DFT results

A-type lanthanum(III) oxide, yttrium substitutional on lanthanum adjacent to an yttrium substitutional on lanthanum, charge -1, spin 1/2, about C1 symmetry, nucleus: La with 7 O at 2.31 to 2.74 Å, 3.97 Å from the atom with the most spin
functional: HSE06 hybrid DFT
remark: the defect's images may have set the spin's place; the isotropic part lacks core polarization
isotropic part of the ¹³⁹La hyperfine tensor: 15.4 MHz
¹³⁹La dipolar hyperfine term A_dip (A∥ = A_iso + 2A_dip): 0.36 MHz